r2SCAN on r2SCAN+rVV10 geometries gives a C atom (in C4H10AlO; bonded to H, O and 2 C) of the adsorbed product of the step O-H* + AlMe2(OiPr) → O-AlMe(OiPr)* + CH4 on amorphous HfO2 with 6.7 OH per nm² (coverage 0.84 per nm²) (remark: one small patch, and a learned potential made the glass; the product may have lower forms) a Bader charge on C in the ground state of 0.50 e, a Bader charge of C with the core hole (hole charge included) of -0.54 e and a Bader electrons gained by the adsorbate upon core-hole creation (overestimates the charge transfer) of 0.12.

PBEsol gives the band of the O-H stretch of OH bonded to Ge (one mode per cell) at the reacting site before the step Ge-O-H* + Hf(NMe2)4 → Ge-O-Hf(NMe2)3* + HNMe2 (earlier: GeCl4 binds at O-H and loses Cl as HCl, then H2O replaces the grafted group's Cl with OH, releasing HCl (three times)) on α-cristobalite SiO2(101) with 4.9 single silanols per nm² (1.6 nm² cell) (remark: not checked against measurements; rough, from few k-points) an IIR per cell (in-plane, x + y) of 7.9 km/mol.